Compound, Symmetry, System, Method, Result
WS2, -, "recoiling W atom, 2H polytype, bonded to 6 S, 150-atom cell at 0 K, at r2SCAN+rVV10's lattice, kicked along [0.69 0.31 -1 -0.51], 31° from pointing at a bonded neighbour, on a line that passes 1.2 Å from the S atom 2.1 Å ahead, one trajectory after a recoil of 17.2 eV", r2SCAN molecular dynamics, kinetic energy of the primary knock-on atom at 96.65 fs 1.20 eV; kinetic energy of the primary knock-on atom at 141.95 fs 0.59 eV; kinetic energy of the primary knock-on atom at 210.62 fs 0.04 eV; kinetic energy of the primary knock-on atom at 312.8 fs 0.09 eV; kinetic energy of the primary knock-on atom at 469.61 fs 0.07 eV; kinetic energy of the primary knock-on atom at 707.58 fs 0.07 eV
GaP (gallium phosphide), "F4̄3m, no. 216", "Ga recoil, bonded to 4 P, 144-atom cell at 0 K, kicked along [-1 1 0.2], 43° from pointing at a bonded neighbour, on a line that passes 0.5 Å from the Ga atom 3.8 Å ahead, one trajectory after a recoil of 13.1 eV", r2SCAN molecular dynamics, kinetic energy of the primary knock-on atom at 59.57 fs 2.45 eV; kinetic energy of the primary knock-on atom at 88.94 fs 1.15 eV; kinetic energy of the primary knock-on atom at 130.65 fs 0.38 eV; kinetic energy of the primary knock-on atom at 196.67 fs 0.08 eV; kinetic energy of the primary knock-on atom at 290.58 fs 0.13 eV; kinetic energy of the primary knock-on atom at 436.68 fs 0.13 eV